Calculated properties

r2SCAN+rVV10 run on C10H16N4O2 (P-1) finished: effective hole mass along a direction 8° from the a axis = 6.2 mₑ, effective hole mass along a direction 18 degrees from the crystallographic b axis = 24 mₑ
DFT (r2SCAN) run on Sr3(SeO3)2Cl2 (C2) finished: m*_h,∥c = 1.6 mₑ